Calculated properties

Cs₄LiAgBi₂ intermetallic [C2/m], m/n superlattice, m = 1, n = 1
functional: PBE
density: 4.775 g/cc
average nearest-neighbour interatomic distance: 3.404 Å
a-axis lattice constant: 8.946 Å
lattice constant b: 11.94 Å
lattice constant c: 6.933 Å
β angle of the conventional unit cell: 90.10 degrees

CdMgSi₂As₂P₂ [C2], m/n superlattice, m = 1, n = 1
functional: r2SCAN
density: 3.768 g/cc
average nearest-neighbour interatomic distance: 2.363 Å
a-axis lattice constant: 8.193 Å
lattice constant b: 10.59 Å
lattice constant c: 5.762 Å
β angle of the conventional unit cell: 134.5 degrees

RuFeSiP [Pm], m/n superlattice, m = 2, n = 2
functional: PBEsol
density: 7.361 g/cc
average nearest-neighbour interatomic distance: 2.296 Å
a-axis lattice constant: 6.089 Å
lattice constant b: 2.946 Å
lattice constant c: 10.86 Å
β angle of the conventional unit cell: 90.00 degrees

NbZrCN [P4mm], m/n superlattice, m = 2, n = 2
functional: PBE
density: 7.395 g/cc
average nearest-neighbour interatomic distance: 2.245 Å
a-axis lattice constant: 3.219 Å
lattice constant c: 9.108 Å
mean nearest-neighbour (NN) distance of nitrogen for a coordination number of 6: 2.288 Å
mean nearest-neighbour (NN) distance of carbon for a coordination number of 6: 2.266 Å